Computed values

r²SCAN on r²SCAN+rVV10 geometries gives an isolated Al₂O₃(001) slab of 6 cation layers built from the θ phase (C2/m) (indexed on a 11.8 × 2.9 × 5.6 Å cell, 2×1 cell, with 1 H2O taken up on each face per 34 Å² cell) (remark: not checked against measurements) a total energy minus the energies of α-phase bulk (corundum, R3̄c) and isolated H₂O at 0 K of 203.2 meV per cation and an energy of the crystal that it was cut from relative to the bulk α (corundum, R-3c) phase of 54.6 meV per cation.